Simulation summary

4H-SiC (P63mc), vacancy of Si, 4H polytype, charge -3, spin 1/2, on the quasi-cubic site of Si, about Cs symmetry by PBEsol on HSE06 geometries (remark: a mean over unlike nuclei or directions) → total net spin on carbon atoms 0.93 electrons, total net spin on silicon atoms 0.07 electrons